Simulation summary

- atomic N adsorbed on hydroxylated monoclinic HfO2(-111), with 2.3 terminal OH, 2.3 bridging OH and 2.3 H2O per nm², coverage 0.76 per nm², reacted: NOH2 (with H2O from the surface, on Hf): ωB97M-V//r2SCAN+rVV10 (remark: not checked against measurements; other products may be lower) reactive adsorption energy from the gas (negative if exothermic) -1.83 eV
- bulk solid Al$_2$O$_3$ (R-3c), etch reaction 1/2 Al2O3(s) + 3 HCl(g) + CO(g) → AlCl3(CO)(g) + 1.5 H2O(g): r2SCAN+rVV10 overall reaction energy per removed atom 0.92 eV